Ga2Al5P4Sb3 (space group R3m) was studied in r²SCAN, where its formation enthalpy equals -0.42 eV/atom.

Within r²SCAN, BaCuGe (space group P63/mmc) is found to have a formation enthalpy of -0.41 eV/atom.

Within r2SCAN+D3(BJ), WMo2S5Te (space group P3m1) is found to have a formation enthalpy of -0.86 eV/atom.

Sn3Te (space group P4/mmm) was studied in AM05+SOC, where its computed bandgap energy equals 0.00 eV.

Within r²SCAN, Pt4ZnCuAl2 (space group Cmmm) is found to have a volume of 14.0 Å³ per atom.

Within TM, LaZn4Pd (space group F-43m) is found to have a formation enthalpy of -0.31 eV/atom.

Within GGA-PBEsol, In4N2PSb (space group P3m1) (-2% biaxial strain in the (0001) plane) is found to have a lowest optical phonon frequency at Γ (imaginary shown as negative) of 17.13 cm^-1.

Ca2N2H (space group C2/c) was studied in AM05, where its D(E) averaged from about 0.2 eV below to about 0.2 eV above EF equals 0.322 states/eV per atom.

Within PBEsol+U, tetragonal zircon bismuth vanadate is found to have a computed bandgap energy of 2.82 eV.

Within PBEsol+DMFT, V3CN2 (space group Amm2) (on the lattice of Ta3CN2) is found to have a largest paramagnetic-state d-shell local moment at long times of 0.132 μ_B, a largest unscreened (instantaneous) d-shell local moment of 1.770 μ_B and a mass enhancement m*/m of 1.317.

Within MACE-MPA-0 (machine-learned potential), lanthanum indate (LaInO3) (space group R-3c) is found to have a formation enthalpy of -2.63 eV/atom.

Within GGA-PBEsol, Pb3Ge5 (space group Amm2) (+0.75% biaxial strain in the (010) plane) is found to have a volume of 29.5 Å³ per atom.

MgYPdAg (space group F-43m) was studied in HSE, where its formation enthalpy equals -0.61 eV/atom.

Within GGA-PBEsol, A15 trichromium silicide (-2.4% biaxial strain in the (110) plane) is found to have a lowest optical phonon frequency at Γ (imaginary shown as negative) of 221.0 cm^-1.

Within GGA-PBEsol, ordered CdSe0.8Te0.2 (space group R3m) is found to have a lowest optical phonon frequency at Γ (imaginary shown as negative) of 21.74 cm^-1, a directionally averaged lattice thermal conductivity κL at 300 K of 4.791 W/(m·K), a lattice thermal conductivity perpendicular to the c axis at 300 K of 5.068 W/(m·K), a c-axis lattice thermal conductivity at 300 K of 4.237 W/(m·K) and an average lattice thermal conductivity of the isotopically pure crystal at 300 K of 4.877 W/(m·K).

Within HSE, rubidium niobate (RbNbO3) (space group P4mm) (on the lattice of KNbO3) is found to have a computed direct band gap of 3.709 eV.

Within GGA-PBEsol, ordered Zr0.75Ti0.25N (space group Pmm2) is found to have a volume of 11.2 Å³ per atom.

Within RPA@r2SCAN, AlSe (space group P63/mmc) is found to have a formation enthalpy of -0.50 eV/atom.

gallium arsenide (GaAs) (space group P42/mnm) (+2.4% biaxial strain in the (001) plane) was studied in PET-OMat-S (machine-learned potential), where its lowest optical phonon frequency at Γ (imaginary shown as negative) equals 33.64 cm^-1.

HfRh2Pt (space group P4/mmm) was studied in HSE (remark: without LO-TO splitting), where its highest optical phonon frequency at Γ equals 219 cm^-1.

Within MS2, SrMg2H6 (space group P4/mmm) (at 16 GPa) is found to have a volume of 10.0 Å³ per atom.

NbMo (space group Cmm2) was studied in r²SCAN, where its D(E) averaged from about 0.2 eV below to about 0.2 eV above EF equals 0.654 states/eV per atom, its ħω_p (directional average) equals 7.287 eV and its ρ0λ averaged over transport directions equals 7.379 10⁻¹⁶ Ω m².

Within HSE06+D3(BJ), Ta2HfSnSe8 (space group C2/m) (remark: doubtful: the cell and its end members may not have kept one structure) is found to have an excess enthalpy over a mechanical mixture of P2/m TaSnSe4 and P2/m TaHfSe4 of 21.85 meV/atom.

Within M06-HF, MgP4 (space group P21/c) (at 10 GPa) is found to have a computed direct band gap of 4.894 eV.

Within PBEsol on HSE06 bands + spin-orbit coupling, zinc-blende AlAs (space group F-43m) is found to have an electron mobility averaged over all directions at 300 K of 476.2 cm²/(V s) and a μh (300 K, directional average) of 201.1 cm²/(V s). In the lab, it shows an electron mobility of 280 cm²/(V s) (zincblende, 300 K) and a hole mobility of 200 cm²/(V s) (zincblende, 300 K, intrinsic).

Within WC, BaLa2Cd (space group P4mm) is found to have a D(E) averaged from about 0.2 eV below to about 0.2 eV above EF of 1.199 states/eV per atom.

ordered Cs0.5Rb0.5VN2 (space group F-43m) was studied in PET-OMAD-S (machine-learned potential), where its volume equals 17.6 Å³ per atom.

Within LDA, MgY2SiO6 (space group R-3) (remark: doubtful) is found to have a hole eff. mass (directional harmonic avg.) of 1.936 m0.

Within r²SCAN, ordered TiPtSn0.75Si0.25 (space group Amm2) is found to have a density ρ of 9.869 g/cm³, an average nearest-neighbor distance of 2.592 Å, a lattice parameter a of 4.310 Å, a b-axis length of 8.656 Å, a lattice constant c of 12.23 Å and an average Sn-site bond length (4 nearest neighbors) of 2.680 Å.

VMoNbS6 (space group Cm) (+1% biaxial strain in the (001) plane) was studied in r2SCAN+D3(BJ), where its D(E) averaged from about 0.2 eV below to about 0.2 eV above EF equals 0.395 states/eV per atom, its strain energy Es equals 2.971 meV/atom and its average in-plane stress (tensile positive) equals 2.508 GPa.

Within r2SCAN+D3(BJ)-ATM, Au2HgSiS3Te (space group Cm) (remark: doubtful: it relaxed to a cell whose proportions differ from the given one's by over 8%) is found to have a volume of 24.2 Å³ per atom.

ordered Hg0.75Zn0.25Se0.5Te0.5 (space group R3m) was studied in HSE, where its volume equals 30.8 Å³ per atom.